r²SCAN on r²SCAN+rVV10 geometries gives a C atom (in C12H29O4Zr; bonded to 3 H and C; one of 8 alike) of reacted Zr(OiPr)4 (turned into C12H29O4Zr (with H from the slab, on O)) on SiO$_2$(101) (α-cristobalite, single SiOH: 4.9 nm⁻²) (surface concentration Γ = 0.61 nm⁻²) (remark: other products may be lower) a ground-state partial charge on C from Bader analysis of -0.01 e, a C Bader charge (core-hole state, incl. hole charge) of -1.10 e, a number of electrons gained by the adsorbate on core-hole formation from Bader analysis, which overestimates the charge transfer of 0.08 and a spread of initial-state C 1s binding-energy shifts over like sites (maximum minus minimum) of 0.51 eV. r²SCAN on r²SCAN+rVV10 geometries gives a C atom (in C9H17N2Zr; bonded to H, 2 C and Zr; one of 5 alike) of the adsorbed product of the step O-H* + ZrCp(NMe2)3 → O-Zr(C5H5)(NMe2)2* + HNMe2 on hydroxylated (001) surface of monoclinic HfO$_2$ with 7.6 bridging OH groups per nm² (surface concentration Γ = 0.95 nm⁻²) (remark: the product may have lower forms) a ground-state partial charge on C from Bader analysis of -0.08 e, a C Bader charge (core-hole state, incl. hole charge) of -1.28 e, a number of electrons gained by the adsorbate on core-hole formation from Bader analysis, which overestimates the charge transfer of 0.19 and a spread of initial-state C 1s binding-energy shifts over like sites (maximum minus minimum) of 0.11 eV. r²SCAN on r²SCAN+rVV10 geometries gives a C atom (bonded to H and 2 C; C-C 1.39 Å) of intact adsorbed pyridine on Al$_2$O$_3$ (amorphous, bare surface) (surface concentration Γ = 0.90 nm⁻²) (remark: one small patch, and a learned potential made the glass; a bond of the surface opens; less sure, as electrons probably drifted into a level that the hole pulls down) a C Bader charge (core-hole state, incl. hole charge) of -1.19 e and a number of electrons gained by the adsorbate on core-hole formation from Bader analysis, which overestimates the charge transfer of 0.10. r²SCAN on r²SCAN+rVV10 geometries gives a C atom (in C4H13N2Si; bonded to 3 H and N; one of 4 alike) of the adsorbed product of the step O-H* + SiH(NMe2)3 → O-SiH(NMe2)2* + HNMe2 on hydroxylated (-111) surface of monoclinic ZrO$_2$ with 4.5 bridging OH groups per nm² (surface concentration Γ = 0.75 nm⁻²) (remark: the product may have lower forms) a ground-state partial charge on C from Bader analysis of 0.37 e, a C Bader charge (core-hole state, incl. hole charge) of -0.74 e, a number of electrons gained by the adsorbate on core-hole formation from Bader analysis, which overestimates the charge transfer of 0.09 and a spread of initial-state C 1s binding-energy shifts over like sites (maximum minus minimum) of 0.26 eV. r²SCAN on r²SCAN+rVV10 geometries gives a C atom (bonded to H, 2 C and Hf; one of 5 alike) of intact adsorbed HfCp(NMe2)3 on clean (111) surface of platinum (surface concentration Γ = 0.94 nm⁻²) (remark: the hole is probably overscreened in this small cell; a charge-transfer final state, so the main line may lie higher) a C Bader charge (core-hole state, incl. hole charge) of -1.28 e and a number of electrons gained by the adsorbate on core-hole formation from Bader analysis, which overestimates the charge transfer of 0.78. r²SCAN on r²SCAN+rVV10 geometries gives a C atom (bonded to H and 2 C, and to 3 W of the surface) of intact adsorbed ZrCp(NMe2)3 on clean (110) surface of tungsten (surface concentration Γ = 0.88 nm⁻²) (remark: partly dissociated, with a bond stretched by over 18%) a ground-state partial charge on C from Bader analysis of -0.40 e, a C Bader charge (core-hole state, incl. hole charge) of -1.18 e and a number of electrons gained by the adsorbate on core-hole formation from Bader analysis, which overestimates the charge transfer of 0.84. r²SCAN on r²SCAN+rVV10 geometries gives a C atom (in a molecule with no bond to the surface; bonded to H, N and 2 C; one of 2 alike) of intact adsorbed SiH3(NiPr2) on amorphous InGaZnO$_4$ with 6.9 OH groups/nm² (surface concentration Γ = 0.86 nm⁻²) (remark: one small patch, and a learned potential made the glass; the surface is metastable, as it has a lower form) a ground-state partial charge on C from Bader analysis of 0.40 e, a C Bader charge (core-hole state, incl. hole charge) of -0.74 e, a number of electrons gained by the adsorbate on core-hole formation from Bader analysis, which overestimates the charge transfer of 0.09 and a spread of initial-state C 1s binding-energy shifts over like sites (maximum minus minimum) of 0.07 eV. r²SCAN on r²SCAN+rVV10 geometries predicts that a C atom (bonded to H and 2 C; C-C 1.41 Å; one of 4 alike) of intact adsorbed aniline on AlN(0001), with three F for every four top Al atoms (coverage 1.00 per nm²) (remark: the slab has an unscreened polarization field; a bond of the surface opens) has a ground-state partial charge on C from Bader analysis of -0.31 e, a C Bader charge (core-hole state, incl. hole charge) of -1.38 e and a number of electrons gained by the adsorbate on core-hole formation from Bader analysis, which overestimates the charge transfer of 0.19. r²SCAN on r²SCAN+rVV10 geometries gives a C atom (bonded to 3 H and Si; one of 3 alike) of intact adsorbed SiMe3(NMe2) on hydroxylated wurtzite ZnO(0001), with 5.6 bridging OH per nm² (coverage 0.92 per nm²) (remark: the slab has an unscreened polarization field; a bond of the surface opens) a ground-state partial charge on C from Bader analysis of -0.80 e, a C Bader charge (core-hole state, incl. hole charge) of -1.42 e, a number of electrons gained by the adsorbate on core-hole formation from Bader analysis, which overestimates the charge transfer of 0.11 and a spread of initial-state C 1s binding-energy shifts over like sites (maximum minus minimum) of 0.09 eV. r²SCAN on r²SCAN+rVV10 geometries gives a C atom (bonded to H, 2 C and Ru; C-C 1.42 to 1.44 Å, C-Ru 2.24 Å; one of 5 alike) of intact adsorbed RuCp2 on bare Ir(111) (coverage 0.98 per nm²) (remark: partly dissociated, with a bond stretched by over 18%; at best metastable, as a reacted form is lower; a charge-transfer final state, so the main line may lie higher) a C Bader charge (core-hole state, incl. hole charge) of -1.23 e and a number of electrons gained by the adsorbate on core-hole formation from Bader analysis, which overestimates the charge transfer of 0.88. r²SCAN predicts that an added carbon atom in amorphous Ta$_{50}$N$_{32}$O$_{18}$ (single cell, lowest-energy configuration, local environment Ta (2.09, 2.10, 2.20, 2.21, 2.22, 2.27 Å)) (remark: a most stable site has a host atom moved to another place, and a lower one may have been missed; a learned potential made the glass) has a partial charge on carbon from Bader analysis of -1.90 e, an approximate partial volume of C of 4.1 Å^3 and a maximum atomic displacement in the host (occurring for N) of 3.15 angstrom. r²SCAN on r²SCAN+rVV10 geometries predicts that a surface C atom (bonded to H and 3 Si; level with the adsorbate-free surface's top heavy atom) beside reacted MeOH (split into CH3O (on Si) and H (on C)) on bare 4H-SiC(11-20) (coverage 0.93 per nm²) (remark: other products may be lower) has a ground-state partial charge on C from Bader analysis of -2.15 e and a C Bader charge (core-hole state, incl. hole charge) of -2.06 e.